First-principles data

Q: What does HSE06 ΔSCF on r2SCAN+rVV10 geometries give for an N atom (in C4H10N; bonded to 2 C, and to Si of the surface) of reacted SiH2(NEt2)2 (split into C4H12NSi (on O) and C4H10N (on Si)) on dried amorphous SiO2, with strained, exposed Si and 1.4 free OH per nm² (coverage 0.69 per nm²) (remark: not checked against measurements; one small patch, and a learned potential made the glass; the surface is metastable, as it has a lower form; other products may be lower)?
A: The core-level N 1s binding-energy shift (relative to N bonded to 2 C and Si in gaseous SiH2(NEt2)2) is 0.42 eV.

Task: estimate the PBEsol ΔSCF on r2SCAN geometries result for Mg on Si's site next to O on N's site in β-Si3N4 (P63/m) (charge -1, on the N site with 3 Si at 1.73 Å, atom: N with 2 Si at 1.65 Å and 1 Mg at 1.93 Å, 1.9 Å from the defect) (remark: such values missed their lab check).
Answer: core-level N 1s binding-energy shift (relative to the same site in the perfect crystal) -2.05 eV and core-level N 1s binding-energy shift (relative to the mean over N's sites in the perfect crystal) -1.96 eV

Q: What does HSE06 ΔSCF on r2SCAN+rVV10 geometries give for an N atom (bonded to 3 H, and to Hf of the surface; donating an H bond to O) of intact adsorbed NH3 on hydroxylated (-111) face of monoclinic-phase HfO2 bearing 2.3 terminal and 2.3 bridging OH groups per square nanometer (surface coverage 0.76 nm⁻²) (remark: not checked against measurements)?
A: The core-level N 1s binding-energy shift (relative to N bonded to 3 H in gaseous NH3) is -0.40 eV.